Crystal; Space group; System; measured; Functional; Electron affinity [eV]
Ca3InN3; Cmcm, No. 63; (001) face, 12.5 Å thick layer; -; PBEsol; 3.2
SrSn2As2; R-3m; (11-20) surface, 8.4 Å film; -; HISS+SOC; 3.5
scheelite GdNbO4; -; (001) face, 5.5 Å thick layer; -; PBEsol; 4.0
RbMgAgTe2; -; slab cut parallel to the (100) plane, ca. 9 Å thick, outermost tellurium exchanged for selenium; -; r2SCAN; 2.5
Ga4N3As; Cm, No. 8; (010) face, 5.0 Å thick layer; -; PBEsol; 4.5
Ba2CdB2O6; C2/m, No. 12; (100) face, 8.5 Å thick layer; -; vdW-DF-cx; 1.9
LiSrAs; Pnma; (010) surface, 11.2 Å film; -; PBEsol+D3; 1.6
RbKMgH4; I4mm; (100) surface, 6.1 Å film; -; LDA; 1.0
Hf3SnS8; P2/m, No. 10; 2D sheet, 1-layer-thick film; -; HLE16; 6.9
NaMg2InSe4; I-42m, No. 121; (100) face, 6.2 Å thick layer; -; r2SCAN; 3.7
MgCdZnSe3; Imm2; (010) surface, 8.3 Å film; -; HSE06; 3.7
NiCl2; P63mc, No. 186; 2D sheet, 2-layer slab; -; MS2; 4.8
Zn6Se5Te; P31m; (10-10) surface, 12.1 Å film; -; PBEsol+D3; 3.9
theta-Al2O3; -; (100) face, 11.5 Å thick layer; Al2O3 (phase not stated): electron affinity = 1 eV; r2SCAN; 1.9
ULa2O6; P-3m1, No. 164; (11-20) face, 7.8 Å thick layer; -; HSE06; 2.1
BaV2O6; C2/m, No. 12; (010) face, 5.6 Å thick layer; -; MS0; 3.8